Within DFT-HSE06, a Ga dangling bond (backed by three N) near the interface of SiO2 on GaN(1-100) (0.7 Å into the GaN from interface 1, total charge 0, reaction: Ga• + H2 → Ga-H + H) (remark: one path at one site in one model; a doubtful saddle; no saddle lies above both ends; not checked against measurements) is found to have an energy of the transition state relative to the neutral dangling bond alone and H2 in the gas of 1.43 eV.